crystal  space group  system  theory  remark  result
aminated monoclinic HfO2(001) (bridging NH2: 3.8 nm⁻², bridging OH: 3.8 nm⁻²)  -  C atom (bonded to O and 2 C; one of 2 alike) of intact adsorbed acetylacetone (enol), θ = 0.95 nm⁻²  r²SCAN on r²SCAN+rVV10 geometries  the surface is metastable, as it has a lower form; at best metastable, as a reacted form is lower; less sure, as electrons probably drifted into a level that the hole pulls down  Bader charge on core-ionised C, counting the hole's positive charge -0.51 e; change in adsorbate Bader electron population from the ground state to the core-hole state (overestimates electron transfer) 0.29
silanol-terminated SiO2 (α-cristobalite, (101) face) with 4.9 single ≡Si–OH sites per nm²  -  C atom (in C5H7NiO2; bonded to H and 2 C) of the adsorbed product of the step O-H* + Ni(acac)2 → O-Ni(acac)* + Hacac, θ = 0.61 nm⁻²  r²SCAN on r²SCAN+rVV10 geometries  the product may have lower forms  C Bader charge (ground state) 0.15 e; Bader charge on core-ionised C, counting the hole's positive charge -1.24 e; change in adsorbate Bader electron population from the ground state to the core-hole state (overestimates electron transfer) 0.14
hydroxylated wurtzite ZnO(10-10), with 3.0 terminal OH, 3.0 bridging OH and 3.0 H2O per nm²  -  C atom (in C2H5Zn; bonded to 3 H and C) of the adsorbed product of the step O-H* + ZnEt2 → O-ZnEt* + C2H6, coverage 0.75 per nm²  r²SCAN on r²SCAN+rVV10 geometries  the product may have lower forms  C Bader charge (ground state) 0.02 e; Bader charge on core-ionised C, counting the hole's positive charge -1.08 e; change in adsorbate Bader electron population from the ground state to the core-hole state (overestimates electron transfer) 0.13
Re (rhenium)  No. 194  C_i center, C at its preferred site, with 6 Re in its coordination shell  r²SCAN  -  C Bader charge -1.31 e; Bader atomic volume of carbon 7.3 Å3